Computed values

[PBEsol] CoNiCuAl3 (Amm2): softest optical mode frequency at q = 0 (negative if unstable) = 107.7 cm^-1
[Stillinger-Weber (force field)] ordered Hg0.75Zn0.25Te (Pm), -3.6% uniaxial strain along [100]: softest optical mode frequency at q = 0 (negative if unstable) = 38.89 cm^-1